Compound	Space group	System	Method	Remark	Result
non-crystalline InGaZnO<sub>4</sub>	-	In atom (with a share of the trapped electrons; neighbours O at 2.10, 2.12, 2.18 and 2.34 Å; nearest metal In at 2.93 Å; 1.58 Å from the defect) at an O vacancy holding one H (charge -1; as H on metal; the missing O was bonded to 2 In, 1 Ga and 1 Zn; nearest metals In at 1.6 Å, In at 2.0 Å, Zn at 2.2 Å, Ga at 3.3 Å and Ga at 3.4 Å)	r2SCAN ΔSCF	not checked against measurements; a learned potential made the glass; metals trap two of the electrons, and in HSE06 such forms are almost never as stable as charge +1; without the cell's charged background, about 0.2 eV higher per unit of positive charge	In 3d chemical shift in binding energy, referenced to the average of all In sites in the defect-free film -0.45 eV
bixbyite In2O3	Ia-3	Mo on In's site, charge +3, on the In site with 6 O at 2.13 to 2.23 Å, atom: In with 6 O at 2.13 to 2.42 Å, 3.5 Å from the defect	r2SCAN ΔSCF	such values missed their lab check, which had only other elements	In 3d BE shift referenced to the same crystallographic site in the pristine host 1.19 eV; In 3d XPS chemical shift vs. the mean of all indium sites in the defect-free crystal 1.15 eV; In 3d BE shift due to initial-state effects, relative to the same lattice site in the pristine bulk 1.23 eV; final-state contribution to the In 3d core-level shift relative to the same site in the perfect crystal -0.04 eV